Computed values

MACE-MPA-0 (machine-learned potential) predicts that L10 NiCu (P4/mmm) has an E_form of 0.05 eV/atom.
r²SCAN predicts that the (10-10) surface of HfN (P63/mmc) (5.4 Å film) has a WF of 4.02 eV. In experiments on HfN (Fm-3m), the work function is 3.7 eV.
PBEsol predicts that the (110) surface of AuIn4 (Ccce) (5.6 Å film) has an average nearest-neighbor distance ⟨d_NN⟩ of 2.781 Å, a slab thickness d between the centres of the outermost atoms of 3.345 Å and a min. internuclear distance of 2.728 Å.
PBEsol gives the neutral V_{Sr} defect in hexagonal Sr₆GaN₅ (P6₃/mcm) (24-atom simulation cell) (remark: doubtful) a net spin magnetization integrated over the cell of 1.997 μB.
WC predicts that a (112̄0)-oriented surface of trigonal Si₂CGe (P3m1) (6.8 Å thick) has a valence band maximum below the vacuum level of 4.39 eV.
PET-OMat-S+D3(BJ) (machine-learned potential) gives a neutral As vacancy (site 1 of 4) in AlGaAs2 (Cm) (36-atom cell, from the pure elements) a defect formation enthalpy ΔH_f of 3.37 eV.
LDA predicts that a (112̄0)-oriented surface of rhombohedral Ga₄AlP₅ (R3m) (5.7 Å thick) has a surface energy of 1.07 J/m2.
SevenNet-0 (machine-learned potential) gives cubic Hf₃ZrC₄ (Pm3̄m) an E_form of -0.97 eV/atom.
PBEsol predicts that a (010)-oriented surface of monoclinic Li₄SiGeO₆ (Cm) (4.7 Å thick) has an average nearest-neighbor distance ⟨d_NN⟩ of 1.740 Å, a slab thickness d between the centres of the outermost atoms of 3.079 Å and a min. internuclear distance of 1.606 Å.
HSE06@PBE gives the (100) surface of rutile HfO2 (P42/mnm) (12.0 Å film) an EA of 3.02 eV. Measurements on HfO2 (phase not stated) find an electron affinity of 2.5 eV.
HSE06 gives tetragonal CdHgSe₂ (P4̄m2) a calculated widest gap in the density of states around E_F of 0.767 eV and a calculated energy gap between occupied and unoccupied states of 0.767 eV.
PBEsol predicts that the (010) surface of HfTiO4 (Pc) (5.3 Å film) has a valence band maximum below the vacuum level of 8.01 eV.
rev-vdW-DF2 predicts that a (111)-oriented surface of cubic columbium (Im3̄m) (6.6 Å thick) has a WF of 3.79 eV. When it is measured, the work function is 4.36 eV (bcc, single crystal, (111) face).
PBE predicts that the (100) surface of TiSiO4 (Cmmm) (12.6 Å film) has a surface energy of 0.53 J/m2.
PBEsol gives a (112̄0)-oriented surface of trigonal CdSiCTe (P3m1) (5.8 Å thick) a valence band maximum below the vacuum level of 4.55 eV.
PBEsol gives Ag substituting for Cu (next to 9 Al and 3 Cu) in Cu3Al5 (Pm) (16.7% Ag) a DOS within ~0.4 eV of E_F of 0.330 states/eV per atom.